- SnCuY3S7 (P6_3): DFT-r2SCAN mean on site force constant (Y) 109 N/m, mean on site force constant (Cu) 107 N/m, mean on site force constant (Sn) 242 N/m, mean on site force constant (S) 125 N/m
- CuHo3GeS7 (P6_3), at 600 K: DFT-r2SCAN frequency below which heat is carried (50%) 36 cm-1, frequency below which heat is carried (90%) 75 cm-1